HBr on O-precovered Pt(111) (quarter monolayer, fcc hollows, 2×2 periodicity), associative (non-dissociative) adsorption at 0.94 nm⁻² by r2SCAN+rVV10 (remark: at best metastable, as a reacted form is lower in r2SCAN+rVV10) => length of the shortest adsorbate-to-surface Br-Pt bond 2.69 angstrom, shortest H···O hydrogen-bond distance (adsorbate Br-H donor) 2.04 angstrom, maximum change in Br–H bond length upon adsorption 0.026 angstrom
α-cristobalite SiO2(101) with a single-silanol density of 4.9 nm⁻², band of the O-H stretch of hydrogen-bonded OH bonded to Si (one mode per cell) at the reacting site after the step O-HfCl3* + H2O2 → O-HfCl2(OOH)* + HCl (earlier: HfCl4 binds at O-H and loses Cl as HCl), 1.6 nm² supercell by rev-vdW-DF2 (remark: such values missed their lab check in r2SCAN+rVV10; the product may have lower forms) => harmonic frequency ω 3400 cm^-1
the reaction RhCp(CO)2* → RhCp(CO)* + CO* on Rh(211) by harmonic transition-state theory on rev-vdW-DF2 (remark: this method missed its lab check on barriers; a bond is so stretched that an adsorbate may be little more than its pieces; the path may not begin at the reactant's pose; it probably has a faster way to split) => log10 of the rate constant of the forward reaction in s⁻¹ at 200 °C 11.1, log10 of the rate constant of the forward reaction in s⁻¹ at 300 °C 11.4, log10 of the rate constant of the forward reaction in s⁻¹ at 400 °C 11.7
indium arsenide (InAs) [F-43m], tensile axis [111], superimposed isotropic tension held at 2 GPa, remaining stresses relaxed, with the hydrostatically expanded crystal as the stress and strain reference by DFT-r2SCAN => minimum eigenvalue of the acoustic tensor at 12.5% tensile strain 13.1 GPa
initially bare anatase TiO2(001), after replacing 3.1 O per nm² by 2 Br each, reaction O(surface) + 2 HBr(g) → 2 Br(surface) + H2O(g), 1.28 nm² cell by HSE06//r2SCAN+rVV10 (remark: not checked against measurements; a rebuilt layer, which a real surface needn't reach; the starting surface has a lower form) => incremental reaction energy, averaged from 1.6 per nm² up to this coverage -0.59 eV
the gas-phase ligand exchange AlH(C2H5)(CH3) + Zn(C2H5)2 → AlH(C2H5)2 + Zn(C2H5)(CH3) by PW6B95-D3(BJ)//ωB97X-D3(BJ) (remark: not checked against measurements) => 298 K reaction enthalpy -2.3 kJ mol⁻¹
Cl-covered Ge(110), reaction GeCl2(g) + Cl* → GeCl3* (insertion in a surface bond) at a surface Ge atom, surface cell area 1.36 nm² by r2SCAN+rVV10 (remark: not checked against measurements; includes the strain of a crowded layer) => activation barrier relative to the adsorbed state 1.09 eV, energy of the transition state above the separated reactants 0.64 eV, E_a,rev 0.12 eV, overall activation energy, largest rise from any state to a later one 1.09 eV
non-crystalline Ga-Zn oxide of metal composition Ga:Zn = 2:1, O atom (bonded to 3 Ga; 3.03 Å from the defect) at an O vacancy holding one H (charge +1; as H on metal; the missing O was bonded to 2 Ga and 2 Zn; nearest metals Ga at 2.2 Å, Zn at 2.4 Å, Ga at 2.4 Å, Zn at 2.6 Å and Ga at 3.5 Å) by DFT-r2SCAN (remark: not checked against measurements; a learned potential made the glass; without the cell's charged background, about 0.2 eV higher per unit of positive charge; with the core hole its sign may differ) => initial-state oxygen 1s core-electron binding energy minus its mean value in the film without defects 0.23 eV, change in the atom's initial-state O 1s binding energy on introducing the defect -0.18 eV
non-crystalline Ga-Zn oxide of metal composition Ga:Zn = 5:1, O atom (bonded to 3 Ga; 3.68 Å from the defect) at interstitial H (charge +1; as a hydroxyl; nearest metals Ga at 2.4 Å, Zn at 2.5 Å, Ga at 3.0 Å, Ga at 3.1 Å and Ga at 3.2 Å) by HSE06 on r2SCAN geometries (remark: such values missed their lab check; a learned potential made the glass) => C_Q(¹⁷O) 3.87 MHz
one CH4 molecule on suspended graphene containing a single-ring six-atom hole by r2SCAN+rVV10 (remark: r2SCAN+rVV10 missed its lab check on the few such cases measured; the molecule can also react with the sheet) => E_ads (physisorption, negative = bound) -0.143 eV
protonolysis reaction Ta(CH3O)5(g) + HCl(g) → Ta(CH3O)4Cl(g) + CH3OH(g) by transition-state theory with Eckart tunneling on PBE0-D3(BJ)//ωB97X-D3(BJ) (remark: the same calculation in ωB97M-V missed its lab check on rates; overstated, as the saddle lies below the reactants) => base-10 logarithm of the limiting high-pressure rate constant k_∞ in cm³ molecule⁻¹ s⁻¹ at 100 °C -9.7, base-10 logarithm of the limiting high-pressure rate constant k_∞ in cm³ molecule⁻¹ s⁻¹ at 200 °C -10.3, base-10 logarithm of the limiting high-pressure rate constant k_∞ in cm³ molecule⁻¹ s⁻¹ at 300 °C -10.9, base-10 logarithm of the limiting high-pressure rate constant k_∞ in cm³ molecule⁻¹ s⁻¹ at 400 °C -11.3
Ru(0001), with a quarter layer of O in hcp hollows (2×2), band of the skeletal bend at N bonded to two C and two Ru (the higher in wavenumber of 2 such; one mode per cell) at the reacting site after the step SiMe3(NMe2) → SiMe3* + NMe2*, 1.0 nm² cell by DFT-PBEsol (remark: not checked against measurements; the product may have lower forms) => infrared intensity per cell for polarization perpendicular to the surface 0.0 km/mol